Calculated properties

Y6LuGaO in F-43m was studied in WC (remark: doubtful: it includes the strain energy of another functional's geometry), where its ΔE_mix vs. Fm-3m Y6Ga2O and Fm-3m Y6Lu2O equals 44.22 meV per atom.